Computed values

compound & symmetry & system & method & remark & result \\
\hline
ordered CuIn$_{0.5}$Ga$_{0.5}$O$_{2}$ & C2/m & neutral v$_\text{Ga}$ defect, 32-atom host supercell & r²SCAN & doubtful & total magnetization of the cell 3 μ_B; max. atomic spin moment m$_{s}$ 0.305 μ_B \\
ordered W$_{0.25}$Mo$_{0.75}$SSe & P3m1 & neutral v$_\text{Mo}$ defect (site 3 of 3), 36-atom host supercell & r²SCAN+D3(BJ) & doubtful & total magnetization of the cell 0.258 μ_B; max. atomic spin moment m$_{s}$ 0.123 μ_B \\
ordered WGe$_{0.5}$Si$_{1.5}$ & Cmmm & Mo$_\text{W}$ defect (next to 10 Si), 1-in-8 replacement & GGA-PBEsol & - & density of states within about 0.4 eV of the Fermi energy 0.163 states/eV per atom \\
C3 Si12 Sn1 & P3m1 & - & GGA-PBEsol & - & density 3.053 g/cm^3; nearest-neighbor distance averaged over all atoms 2.098 Å; unit cell dimension a 7.189 Å; cell parameter along the c axis 5.977 Å; mean bond length at the Sn site for 4-fold coordination 2.512 Å; mean bond length at the C site for 4-fold coordination 2.024 Å \\
rutile HfO$_{2}$ & - & (100)-oriented surface, 12.1 Å slab & GGA-PBE & - & nearest-neighbor distance averaged over all atoms 2.029 Å; film thickness measured between the outermost atomic centers 11.70 Å; minimum distance between any two atoms 1.982 Å \\
PtSeTe & P3m1 & (11-20) surface, 9.8 Å film & GGA-PBE & - & surface energy 0.7 J/m^2 \\
ordered In$_{0.5}$Ga$_{0.5}$Se$_{0.5}$Te$_{0.5}$ & - & neutral Se$_\text{Te}$ defect in a sheet, 36-atom host supercell & PBE0@PBE & doubtful & ionisation energy 5.7 eV \\
α-Ga2O3 & R-3c & (10-11) surface, 4.1 Å film & MACE-MPA-0 (machine-learned potential) & - & surface energy 1.2 J/m^2 \\
ordered InTe$_{0.5}$Se$_{0.5}$ & Cm & 2D slab, 1L & HSE06@PBE & - & computed E$_{g}$^dir 2.130 eV \\
ordered Ga$_{0.5}$Al$_{0.5}$P & R3m & neutral Li$_\text{i}$ defect, 32-atom cell, chemical potentials of the pure elements & r²SCAN & - & E$_{form}$ 0.6 eV \\
Hf1 N3 Ti1 Zr1 & P3m1 & O$_\text{N}$ defect (next to 3 Hf and 3 Ti), 1-in-12 replacement & GGA-PBEsol & - & unit cell dimension a 3.141 Å; cell parameter along the c axis 7.641 Å; average distance from the dopant site to its 6 nearest neighbors 2.273 Å; volumetric strain based on volume per atom 0.264 % \\
C7 Si6 Sn1 & R3m & Ga$_\text{Si}$ defect (site 5 of 6), doped with 16.7% gallium & r²SCAN & - & unit cell dimension a 3.157 Å; cell parameter along the c axis 55.37 Å; average distance from the dopant site to its 4 nearest neighbors 2.017 Å; volumetric strain based on volume per atom 2.513 % \\